Simulation summary

Formula; Symmetry; System; Functional; DOS within ~0.2 eV of E_F [states/eV per atom]; Spin polarisation near the Fermi level [%]; Maximum local spin moment [μ_B]
ErIrSi3; I4mm; -1.6% uniaxial strain along [001]; MGGAC; 1.098; -79.12; 2.633